First-principles data

| crystal | space group | theory | strongest infrared line [cm-1] | strongest infrared line's intensity [km/mol] | total infrared intensity [km/mol] | highest polar longitudinal frequency [cm-1] |
|---|---|---|---|---|---|---|
| triclinic ZnFeP$_2$O$_7$ | P-1, no. 2 | r2SCAN+U and HSE06 | 1050 | 1747 | 8450 | 1240 |
| monoclinic ZnSnAsP | Cc, no. 9 | r2SCAN | 320 | 231 | 975 | 344 |
| CsMoP2O7 | P21/c | r2SCAN+U and HSE06 | 1056 | 1647 | 8735 | 1265 |
| orthorhombic Ba$_2$CrS$_4$ | Pnma, no. 62 | r2SCAN+rVV10 and HSE06 | 449 | 703 | 2683 | 487 |
| tetragonal CALYO | I4mm, no. 107 | r2SCAN | 366 | 1556 | 5699 | 867 |
| Ag2Cr2SnS6 | C2/m | r2SCAN and PBEsol+U | 316 | 758 | 2351 | 405 |
| trigonal GaSiAsS | P3m1, no. 156 | r2SCAN+rVV10 and r2SCAN | 285 | 507 | 741 | 459 |
| Sr2Cu(SeO3)2Cl2 | P21/c | r2SCAN and HSE06 | 651 | 1538 | 5447 | 865 |
| Na2TiOS2 | P21/c | r2SCAN | 617 | 1367 | 3465 | 811 |
| Sr4LaO(BO3)3 | Cm | r2SCAN | 1228 | 3270 | 12877 | 1323 |
| rhombohedral GaCrF$_6$ | R-3, no. 148 | r2SCAN+U and HSE06 | 555 | 1137 | 2685 | 696 |
| monoclinic NiC$_4$O$_4$·4H$_2$O | C2/c, no. 15 | r2SCAN+U+rVV10 and HSE06 | 3474 | 3360 | 20752 | 3687 |
| monoclinic MnZrO$_4$ | P2/c, no. 13 | r2SCAN+U and HSE06 | 492 | 1609 | 7719 | 780 |
| monoclinic VSiO$_3$ | C2/c, no. 15 | r2SCAN+U and HSE06 | 915 | 611 | 3449 | 1130 |
| Ca3GaAs3 | Pnma | r2SCAN | 182 | 702 | 2553 | 267 |
| Pd2GeO6 | C2/m | r2SCAN+rVV10 and r2SCAN | 564 | 1449 | 5794 | 664 |